{"formula": "Tl2WO4", "sg": "P-3m1", "xc": "r2SCAN+rVV10", "net moment [μB/atom]": 0.00}
{"formula": "Na3VOS3", "sg": "R3m", "xc": "r2SCAN meta-GGA", "net moment [μB/atom]": 0.00}